First-principles data

4H-SiC, P–vacancy defect pair (PC–VC), 4H polytype, charge 0, spin 1/2, on the hexagonal site of C and the quasi-cubic site of C, about Cs symmetry, nucleus: Si with 2 C at 1.95 Å, 1 P at 2.26 Å and 1 Si at 2.37 Å, 2.83 Å from the atom with the most spin by DD-PBE0 on HSE06 geometries (remark: this charge is never the stable one; the isotropic part lacks core polarization) → isotropic ²⁹Si hyperfine parameter A_iso 6.63 MHz, anisotropic HF interaction constant b for ²⁹Si (defined by A∥ = a + 2b) -4.10 MHz